At the rVV10 level, P incorporated on the Se sublattice in MoWS3Se in P-3m1 (on 1 of 6 sublattice sites) shows a substitution energy of 1.1 eV.